Calculated properties

- CH₃CHCH₃* dissociation to CH₃CHCH₂* + H* on the (110) face of the γ phase of TiAl, Al-terminated: RPBE//rev-vdW-DF2 activation barrier from the adsorbed reactant 1.13 eV
- reaction GeH₃(NiPr₂)(g) + e⁻ → GeH₂(NiPr₂)(g) + H⁻(g): PBE0-D3(BJ)//ωB97X-D3(BJ) (remark: not checked against measurements) thermochemical threshold energy at 0 K 2.58 eV
- amorphous TiO2 with 4.1 OH per nm², reaction C5H7O2* + H2 → Hacac + H* at a full inhibitor layer of acetylacetone (enol) (bound by Hacac + OH* → C5H7O2* + H2O; 2.0 per nm²), 1.46 nm² cell: r2SCAN+rVV10 (remark: one patch of a glass that a learned potential made) length of the new H-Ti bond in the product 1.72 Å
- Si(100)-(2×1) with two H per dimer, one on each dimer atom, reaction Si-H* + Mo(cht)(CO)3 → Si-Mo(CO)3(cht·H)* (Mo(cht)(CO)3 = tricarbonyl(cycloheptatriene)molybdenum), A = 1.18 nm² per cell: r2SCAN+rVV10 (remark: this method missed its lab check on barriers) activation barrier (from the adsorbed state) 1.09 eV, transition-state energy (relative to the separated reactants) 0.54 eV
- OH-terminated amorphous SiO₂ (4.1 OH nm⁻²), reaction [C4H11O2Si]* + Ru(tmm)(CO)3 → [C4H11O2Si]Ru(tmm)(CO)2* + CO (Ru(tmm)(CO)3 = tricarbonyl(trimethylenemethane)ruthenium) at a full inhibitor layer of butyltrihydroxysilane (bound by Si(nBu)(OH)3 + H* → SiC4H11O2* + H2O; 2.8 per nm²), A = 1.45 nm² per cell: r2SCAN+rVV10 (remark: an unconfirmed saddle; one patch of a glass that a learned potential made; the slab has a lower form) Bader charge of the reacting O atom at the transition state -1.48 e, Bader charge of the reacting Ru atom at the transition state 0.88 e, Bader charge of the reacting C atom at the transition state 1.14 e
- the transition state of the gas-phase oxidative addition Rh(acac)(CO) + SiH2Cl2 → Rh(SiH2Cl)(acac)Cl(CO), singlet path, step 2 of 2; acac: acetylacetonate: ωB97X-D3(BJ) Si-Cl distance (bond that the reaction breaks) 2.20 Å, Si-Cl Mayer bond order (bond that the reaction breaks) 0.78, Rh-Si distance (bond that the reaction forms) 2.46 Å, Rh-Si Mayer bond order (bond that the reaction forms) 0.61, Rh-Cl distance (bond that the reaction forms) 2.35 Å, Rh-Cl Mayer bond order (bond that the reaction forms) 0.60
- glassy InGaZnO₄, 96 O atoms, quenched structure 3, no defects: r²SCAN (remark: not checked against measurements; a learned potential made the glass) mean initial-state O 1s binding-energy shift (of the 5 bonded to 2 In and 2 Zn, relative to the mean of all) -0.22 eV, mean initial-state O 1s binding-energy shift (of the 8 bonded to 3 In and 1 Zn, relative to the mean of all) 0.07 eV, mean initial-state O 1s binding-energy shift (of the 11 bonded to 1 In and 2 Ga, relative to the mean of all) 0.09 eV, mean initial-state O 1s binding-energy shift (of the 4 bonded to 1 In, 2 Ga and 1 Zn, relative to the mean of all) 0.10 eV, mean initial-state O 1s binding-energy shift (of the 11 bonded to 1 In, 1 Ga and 1 Zn, relative to the mean of all) -0.18 eV, mean initial-state O 1s binding-energy shift (of the 14 bonded to 1 In, 1 Ga and 2 Zn, relative to the mean of all) 0.17 eV
- Cu, Ga(Cu) defect: r²SCAN (remark: the same calculation in PBEsol missed its lab check) isotropic principal value of the elastic dipole (positive if it expands the crystal) 3.0 eV
- amorphous GaZnO_x (Ga/Zn = 1/5), O atom (bonded to 1 Ga and 3 Zn; 2.99 Å from the defect) at an O vacancy holding two H (charge 0; as two H on metals; the missing O was bonded to 4 Zn; nearest metals Zn at 1.7 Å, Zn at 1.8 Å, Zn at 2.8 Å, Zn at 2.9 Å and Zn at 3.7 Å): r²SCAN (remark: not checked against measurements; a learned potential made the glass; with the core hole its sign may differ) initial-state O 1s binding-energy shift (relative to its element's mean in the defect-free film) 0.12 eV, initial-state O 1s binding-energy shift (relative to the same atom without the defect) -0.27 eV
- chlorine incorporated in place of oxygen in an amorphous In-Ga-O network (In-to-Ga ratio of 1 to 1), O position with first-shell Ga at 1.98, 2.04 Å and In at 2.16, 2.54 Å in the undefected host, EF at the CB minimum, (1/2)Cl₂ and (1/2)O₂ as energy references: HSE (remark: a learned potential made the glass; not checked against measurements; one site in one model) formation energy (charge +1) 1.77 eV
- rock-salt AlN doped with 4.17 at.% Er (cation basis), fully relaxed, single Al₄₆Er₂N₄₈ SQS: r²SCAN (remark: the same calculation in r2SCAN+rVV10 missed its lab check) energy relative to the wurtzite phase 370.8 meV per formula unit
- gas-phase reaction GaCl2(SMe) → GaCl2 + SMe: a collision-limit estimate on PBE0-D3(BJ) (remark: not checked against measurements) log10 of an upper bound on the high-pressure rate constant in s⁻¹ (200 °C) -15.7, log10 of an upper bound on the high-pressure rate constant in s⁻¹ (300 °C) -9.7, log10 of an upper bound on the high-pressure rate constant in s⁻¹ (400 °C) -5.5
- Mo in Im3̄m, under equibiaxial tensile strain in the (111) plane, relaxed along the normal: GGA-PBEsol mean in-plane true stress (at 0.8% biaxial strain) 3.34 GPa, mean in-plane true stress (at 2% biaxial strain) 8.13 GPa, mean in-plane true stress (at 4% biaxial strain) 15.5 GPa
- a shorted capacitor of polar (Pca21) Hf0.5Zr0.5O2 (001) between Mo(110) electrodes, 8 cation planes thick, ordered alloy, bcc Mo strained to fit the film, abrupt single-domain model, polarization counted from cubic fluorite, polarized from bottom to top, with one O vacancy between cation planes 3 and 4 from the bottom, on a site that is fourfold in the bulk, one per 79 Å², neutral cell, planes counted from the interface that the polarization points away from: r2SCAN+rVV10 (remark: not checked against measurements) density of states at the Fermi level in cation plane 1 0.096 per eV per cation, density of states at the Fermi level in cation plane 2 0.0058 per eV per cation, density of states at the Fermi level in cation plane 3 0.0026 per eV per cation, density of states at the Fermi level in cation plane 4 0.0020 per eV per cation, density of states at the Fermi level in cation plane 5 0.00012 per eV per cation, density of states at the Fermi level in cation plane 6 0.00068 per eV per cation
- pseudomorphic Al₀.₂₅Ga₀.₇₅N/GaN(0001), Ga atom (bonded to 4 N at 1.94 to 1.96 Å; 3.4 Å from the defect's centre; 1.6 Å into the Al0.25Ga0.75N from the interface at the Ga face (0001) of GaN) at interstitial H (charge +1; 2.7 Å into the Al0.25Ga0.75N from the interface at the Ga face (0001) of GaN) in a stack: HSE06 ΔSCF (remark: atoms' shifts narrowly missed their lab check; one small model of the interface; the alloy is an ordered stand-in; includes this model's interface dipole) core-level Ga 2p binding-energy shift (relative to the mean line inside the GaN without the defect) 0.44 eV
- Sc4NCl6 in Pbam, r2SCAN structure, axes c < a < b: LAK mean Fermi velocity 2.97 ×10⁵ m/s
- Si4O5N2 on Si(001), O atom (bonded to 2 Si at 1.64 Å with an angle of 154°; 2.6 Å from the defect's centre; 3.5 Å into the amorphous Si4O5N2 from the interface) at an O vacancy (charge 0; 4.8 Å into the amorphous Si4O5N2 from the interface) in a stack: r2SCAN ΔSCF on HSE06 geometries (remark: atoms' shifts narrowly missed their lab check; one small model of the interface) core-level O 1s binding-energy shift (relative to the same atom without the defect) -0.28 eV
- ZnEt2 adsorbed on bare In0.5Ga0.5As(110), coverage 0.51 per nm², intact: RPBE-D3//r2SCAN+rVV10 (remark: the same calculation in r2SCAN+rVV10 missed its lab check; the alloy is an ordered stand-in) adsorption energy (negative if bound) -0.83 eV
- gas-phase dissociative ionization e⁻ + IrCp(NMe3) → Ir(NMe3) + Cp⁺ + 2 e⁻: PBE0-D3(BJ)//ωB97X-D3(BJ) (remark: not checked against measurements) thermochemical threshold energy at 0 K 11.74 eV
- Cu adsorbed on free-standing single-layer InSe: r2SCAN+rVV10 (remark: the same atoms are lower as another defect; not checked against measurements) binding energy of the free neutral atom to the sheet (positive if bound) 1.85 eV
- Si₂N₂O with an amorphous structure, one H2 molecule, at the saddle point of the bottleneck found in one amorphous cell, encircled by 7 Si, 5 N and 2 O atoms, centered 1.96 Å from the closest unperturbed network atom, H and O making the closest contact at 1.99 Å: r2SCAN+rVV10 (remark: a learned potential made the glass) Bader charge of the molecule -0.03 e, bond length in the molecule 0.753 Å, largest displacement of an atom of the glass 0.23 Å, strain energy of the glass 0.25 eV
- H₂ on Co/Si-terminated CoSi₂(110): rev-vdW-DF2 (remark: this method missed its lab check) adsorption energy (negative if bound) -0.39 eV
- gas-phase reaction FeCpMe(CO)2 → FeMe(CO)2 + Cp: r2SCAN-D4//PBE0-D3(BJ) (remark: not checked against measurements; a ground state's spin is unsure) bond dissociation enthalpy at 298 K 394.3 kJ/mol
- amorphous MoO₃ with 4.1 OH/nm² (model of the native oxide on Mo), reaction O-H* + Ru(acac)3 → O-Ru(acac)2* + Hacac (Ru(acac)3 = tris(acetylacetonato)ruthenium), 1.46 nm² supercell, gas pressure 10 Pa: transition-state theory on r2SCAN+rVV10 (remark: this method missed its lab check on sticking probabilities; an upper limit; from a constrained structure, not a true saddle; one patch of a glass that a learned potential made; with estimated vibrations) log10 of the reaction probability per collision (250 °C) -2.9
- RuF₄ on CH₃-covered, Al-terminated RuAl(100) (CH₃ coverage 5.6 nm⁻²), in-plane cell area 1.07 nm²: rev-vdW-DF2 (remark: this method missed its lab check on clean surfaces; the layer rearranges into a higher form than its reference, and a lower one may exist) adsorption energy (negative if bound) -6.99 eV, change in adsorption energy from the clean surface (positive if weaker) 1.40 eV
- Al(CH₃)₂ClF* → Al(CH₃)₂F* + Cl* on the Al-terminated Al₃Ti(110) surface: rev-vdW-DF2 Al-Cl distance in the transition state (breaking bond) 2.64 Å, magnitude of the transition state's imaginary frequency (rigid slab) 66 cm-1, net Bader charge on the adsorbate in the transition state -1.08 e, zero-point correction to the forward barrier -0.02 eV
- Ge in Fd3̄m, substitutional In on the Ge site at the (111) extrinsic stacking fault, charge state 0, carrier included as in heavily doped material, relative to the bulk site: HSE06 on r2SCAN geometries (VASP) (remark: not checked against measurements; the cell has little or no gap) site energy (1.2 Å from the fault's middle, in cubic stacking) -0.035 eV, site energy (2.0 Å from the fault's middle, in hexagonal stacking) -0.058 eV
- gas-phase dissociative ionization e⁻ + iPrCpH → C7H9 (SMILES C[CH]C1=CC=CC1) + CH3⁺ + 2 e⁻, parent molecule: 1-isopropylcyclopentadiene: B2GP-PLYP-D3(BJ)//ωB97X-D3(BJ) (remark: this method's mean absolute error is over its lab check's limit; spin-contaminated) thermochemical threshold energy at 0 K 12.64 eV
- the gas-phase oxidative addition MoCl4 + SiH4 → MoH(SiH3)Cl4: ωB97M-V//ωB97X-D3(BJ) (remark: this method missed its lab check on activation energies; part of the path wasn't followed, so the barrier may be higher) transition-state enthalpy at 298 K (relative to the separated reactants, singlet path) 135.7 kJ/mol
- gaseous W(CO)4(NH3), name: amminetetracarbonyltungsten: ωB97M-V without VV10//ωB97X-D3(BJ) (remark: not checked against measurements) mean static electronic polarizability 18.7 Å³
- dissociation of adsorbed WOCl into WCl* and O* on Si-terminated t-WSi₂(112) (tetragonal): r2SCAN+rVV10//rev-vdW-DF2 (remark: this method puts whole depositions too far uphill; the surface itself rearranges) reaction energy (each species adsorbed separately) 0.00 eV
- slab model of the tetragonal HfO₂ (101) surface (P42/nmc, free-standing, 5 cation layers), hkl in the 3.6 × 3.6 × 5.2 Å cell setting, 2×1 surface supercell, pristine surfaces: r2SCAN+rVV10 (remark: not checked against measurements) spacing between cation layers 1 and 2 (counted from the surface, mean of both faces) 2.877 Å, spacing between cation layers 2 and 3 (counted from the surface, mean of both faces) 2.925 Å